First-principles data

| Crystal | Space group | Case | Theory | Result |
|---|---|---|---|---|
| Pb3CdS4 (lead cadmium sulfide) | Imm2 | (100) face, d_slab = 10.1 Å | optB88-vdW | surface energy per unit area 0.6 J/m² |
| Ta2Mo4C3 (tantalum molybdenum carbide) | C2/m | - | PBEsol | D(E) averaged from about 0.4 eV below to about 0.4 eV above EF 0.439 states/eV per atom |